{"formula": "F-precovered (10.9 nm⁻²), Al-terminated θ-CuAl2(001) with adsorbed HF", "case": "in-plane cell area 1.46 nm²", "xc": "rev-vdW-DF2", "remark": "the surface itself rearranges; the layer rearranges into a lower form than its reference; the layer has a lower arrangement that the search missed; the search may have missed a lower arrangement of the layer; may include a further rebuilding of the surface", "net QTAIM charge on the adsorbate [e]": -0.10, "change in surface work function after adsorption [eV]": -0.21, "harmonic ν_max of the adsorbate [cm-1]": 1953}
{"formula": "Mo(NMe2)4 adsorbed on hydroxylated α-Al2O3(0001), with 15.3 bridging OH per nm²", "case": "not dissociated, surface concentration 0.73E14 cm-2", "xc": "r2SCAN+rVV10", "net atoms-in-molecules (Bader) charge on the adsorbate [e]": 0.01, "vacuum-level change caused by the adsorbate [eV]": -0.05}
{"formula": "SiH3 adsorbed on the silicon-terminated (112) face of tetragonal MoSi2 already covered with 12.1 oxygen atoms per square nanometer", "case": "in-plane cell area 1.24 nm²", "xc": "rev-vdW-DF2", "remark": "the surface itself rearranges; the layer has a lower arrangement that the search missed; may include a further rebuilding of the surface", "net QTAIM charge on the adsorbate [e]": -0.03, "change in surface work function after adsorption [eV]": -0.11, "harmonic ν_max of the adsorbate [cm-1]": 2204}
{"formula": "Si(nPr)(OMe)3 adsorbed on α-cristobalite SiO2(101) with 4.9 single silanols per nm²", "case": "not dissociated, surface concentration 0.61E14 cm-2", "xc": "r2SCAN+rVV10", "net atoms-in-molecules (Bader) charge on the adsorbate [e]": 0.06, "vacuum-level change caused by the adsorbate [eV]": -0.83}
{"formula": "Rh(acac)(cod) adsorbed on Rh(211) precovered with 11.2 H per nm²", "case": "1.78 nm² cell, acac: acetylacetonate, cod: 1,5-cyclooctadiene", "xc": "rev-vdW-DF2", "net QTAIM charge on the adsorbate [e]": -0.18, "change in surface work function after adsorption [eV]": -1.18, "harmonic ν_max of the adsorbate [cm-1]": 3043}
{"formula": "NCCN adsorbed on Ru(10-15)", "xc": "rev-vdW-DF2", "net QTAIM charge on the adsorbate [e]": -1.62, "ΔΦ_ads at an area of 1.35 nm² per adsorbate [eV]": 0.11, "harmonic ν_max of the adsorbate [cm-1]": 1153}
{"formula": "SiHOCH(CH2N(CH3)2)(CH3) on Ni/Si-terminated NiSi(111)", "xc": "rev-vdW-DF2", "remark": "the surface itself rearranges", "net QTAIM charge on the adsorbate [e]": -0.37, "ΔΦ_ads at an area of 1.16 nm² per adsorbate [eV]": -1.65, "harmonic ν_max of the adsorbate [cm-1]": 3051}
{"formula": "CF3 adsorbed on hydroxylated m-HfO2(-111), 2.3 terminal + 2.3 bridging OH nm⁻²", "case": "not dissociated, surface concentration 0.76E14 cm-2", "xc": "r2SCAN+rVV10", "remark": "a bond of the surface opens", "net atoms-in-molecules (Bader) charge on the adsorbate [e]": 0.51, "vacuum-level change caused by the adsorbate [eV]": 0.24, "adsorbate spin magnetic moment from Hirshfeld partitioning (absolute value) [μ_B]": 0.00}
{"formula": "TiF4 on beta-Si3N4 (0001) having 6.0 NH2/nm² plus 6.0 NH/nm²", "case": "not dissociated, surface concentration 0.67E14 cm-2", "xc": "r2SCAN+rVV10", "net atoms-in-molecules (Bader) charge on the adsorbate [e]": -0.23, "vacuum-level change caused by the adsorbate [eV]": 1.00}
{"formula": "adsorbed HF on hydroxylated hexagonal-phase La2O3(0001) with a hydroxyl density of 10.0 OH nm⁻²", "case": "not dissociated, surface concentration 0.83E14 cm-2", "xc": "r2SCAN+rVV10", "remark": "one of several forms of this termination; the surface is metastable, as it has a lower form; at best metastable, as a reacted form is lower in r2SCAN+rVV10", "net atoms-in-molecules (Bader) charge on the adsorbate [e]": -0.11, "vacuum-level change caused by the adsorbate [eV]": 0.57}
{"formula": "AlCl3F adspecies on the Al termination of Al3Ti(110)", "xc": "rev-vdW-DF2", "remark": "some starts fell apart, so it may be short-lived", "net QTAIM charge on the adsorbate [e]": -2.04, "ΔΦ_ads at an area of 1.4 nm² per adsorbate [eV]": 0.47, "harmonic ν_max of the adsorbate [cm-1]": 418}
{"formula": "SiOC(CF3)(CHC(CF3)(O))(ads) on Ir(211)", "xc": "rev-vdW-DF2", "net QTAIM charge on the adsorbate [e]": 0.14, "ΔΦ_ads at an area of 1.82 nm² per adsorbate [eV]": 0.30, "harmonic ν_max of the adsorbate [cm-1]": 3061}